First-principles data

Compound, System, Functional, Remark, (0/-1) charge transition level above the Si VBM [eV]
Si dangling bond (backed by two O and one Si) with added S near the interface of SiO2 on Si(110), 1.4 Å into the amorphous SiO2 from interface 1, HSE06, one site in one model; one charge is only metastable; a lower structure may be missing; the passivant also bonds to other atoms; this method missed its lab check, -0.04